Computed values

[PBEsol ΔSCF on r2SCAN+rVV10 geometries] clean wurtzite ZnO(10-10), surface Zn atom (bonded to H and 2 O; 0.3 Å above the adsorbate-free surface's top heavy atom) beside reacted SiH4 (split into SiH3 (on O) and H (on Zn)), coverage 0.75 per nm² (remark: its lab check passed, but had no case like this; its calibration, in a metal, may not carry over; other products may be lower): core-level Zn 2p3/2 binding energy (from the vacuum level of the adsorbate-free surface, calibrated to one measured line) = 1026.58 eV